Simulation summary

HSE06 gives GdIr2Si2 [I4/mmm] ((001) biaxial strain, ε = -2%) a magnetic moment of 0.00 μB/atom. PET-OMAD-S (machine-learned potential) predicts that ordered ZnGeP1.5As0.5 [C2] (remark: without LO-TO splitting) has a highest zone-center phonon of 375 cm-1. r2SCAN predicts that ordered ZnGa1.5Al0.5O4 [R-3m] ((0001) biaxial strain, ε = -3%) has a lattice constant a of 5.686 Å, a lattice constant c of 14.53 Å, a density of 6.061 g/cm³, a mean distance to the nearest neighbour of 1.923 Å, a shortest distance from Zn to its first shell of neighbours of 1.927 Å and a longest distance from Zn to its first shell of neighbours of 1.946 Å. HSE06 gives ordered Ga0.5Al0.5N [P3m1] a calculated band gap of 4.23 eV. PET-OMAD-S (machine-learned potential) predicts that BaIn2Te4 [P4/nbm] has an elastic constant C44 of 10.23 GPa, a Poisson's ratio (Hill average) of 0.273, a longitudinal speed of sound in a polycrystal of 2.545 km/s, a transverse speed of sound in a polycrystal of 1.423 km/s and an elastic Debye temperature of 142.4 K. SevenNet-l3i5 (machine-learned potential) predicts that Ti6SnSb2 [P-62m] (remark: doubtful: it relaxed to a cell whose proportions differ from the given one's by over 8%; without LO-TO splitting) has a highest zone-center phonon of 269 cm-1. PBEsol predicts that Pt2PdAl [Fmmm] has a density of states within about 0.4 eV of the Fermi level of 0.556 states/eV per atom, a shear modulus (Hill average) of 71.46 GPa, a Young's modulus (Hill average) of 194.0 GPa, a Poisson's ratio (Hill average) of 0.357, a longitudinal speed of sound in a polycrystal of 4.627 km/s and a transverse speed of sound in a polycrystal of 2.179 km/s. LDA gives Li2InCl3 [Immm] a calculated band gap of 2.79 eV. PBEsol gives CsRbAl2S4 [C2] a hole mass (harmonic mean over directions) of 1.738 m_e, a shear modulus (Hill average) of 8.47 GPa, a Young's modulus (Hill average) of 21.77 GPa, a highest zone-centre vibration of the computed cell of 519.2 cm⁻¹, an energy of mixing from RbAlS2 and CsAlS2 in the C2/c structure of 2.749 meV/atom and a Poisson's ratio (Hill average) of 0.285. LAK gives SnPbSi2O8 [C2/m] a formation energy of -2.01 eV/atom. HSE12 predicts that MgPtSi [F-43m] has a volume of 17.3 Å³/atom. PBEsol gives beta-BaHfP2O8 ((0001) biaxial strain, ε = -1.5%) a lowest optical phonon at the zone centre (negative if imaginary) of -103.6 cm⁻¹, a mean electronic relative permittivity of 3.080, a long-wavelength refractive index (mean over directions) of 1.755 and a birefringence (extraordinary less ordinary index) of 0.017. PET-MAD-S 1.6 (machine-learned potential) gives CsKAgF5 [Pmmm] (remark: doubtful: the cell and its end members may not have kept one structure) an energy of mixing from Cs2AgF5 and K2AgF5 in the P4/mmm structure of -0.885 meV/atom. MS-B86bl gives TiCrMo [Imma] a formation energy of 0.03 eV/atom. LDA gives LuCo4Ga [F-43m] (remark: doubtful) a formation energy of -0.27 eV/atom. WC predicts that Mg3SnO [Pm-3m] has a volume of 16.6 Å³/atom.